Computed values

## Ba2PCl in R-3m
GGA-PBEsol results
remark: doubtful
mh* (harmonic average over directions): 1.325 m_0

## ordered Rb₀.₅K₁.₅Po in P4̄m2
GGA-PBEsol results
average high-frequency dielectric constant: 3.945
orientationally averaged refractive index in the long-wavelength limit: 1.986

## D022 MoNi3 in I4/mmm
r²SCAN results
lowest zone-center optical phonon frequency (negative if imaginary): 195.0 cm⁻¹

## CuFeN in P4/nmm
LDA+U results
N(E) within ~0.2 eV of EF: 0.397 states/eV per atom
spin polarization near the Fermi level: 3.05 %
largest atomic spin magnetic moment: 3.433 μ_B

## C₃Mo₂W in Cm
HSE12 results
N(E) within ~0.2 eV of EF: 0.125 states/eV per atom

## α-O₃W in P4/nmm, [001]–[110] shear strain: +4.5%
GGA-PBEsol results
remark: without LO-TO splitting
ω_max(Γ): 1033 cm⁻¹

## BiPtSc in F4̄3m
GGA-PBEsol results
vL (polycrystal): 3.935 km/s
transverse acoustic velocity vT in polycrystalline form: 2.043 km/s
elastic-constant Debye temperature TD: 241.7 K

## Fr4ZnSb2 in R-3m
r2SCAN+SOC results
theoretical band gap Eg: 0.80 eV